Au2SrF12 in #115
functional: r²SCAN+rVV10
remark: has imaginary modes
frequency of the most unstable phonon mode: -56 1/cm
frequency of the highest phonon mode: 681 1/cm
highest longitudinal-optic mode frequency at the Brillouin zone centre: 681 1/cm